- ZrSnS4 (Cm, monoclinic): r2SCAN+D3(BJ) SnS2–ZrS2 mixing energy (P63mc endmembers as reference) 65.85 meV/atom